{"formula": "hydroxylated monoclinic HfO2(-111), with 2.3 terminal OH and 2.3 bridging OH per nm²", "case": "surface Hf atom (bonded to 6 O, and to O of the adsorbate; 1.6 Å below the adsorbate-free surface's top heavy atom; one of 2 alike) beside the adsorbed product of the step O-H* + MoO2Cl2 → O-MoO2Cl* + HCl, coverage 0.76 per nm²", "xc": "r2SCAN on r2SCAN+rVV10 geometries", "remark": "the product may have lower forms", "initial-state Bader charge of Hf (no core hole) [e]": 2.68, "q_Bader(Hf) with the core hole (hole charge included) [e]": 2.83}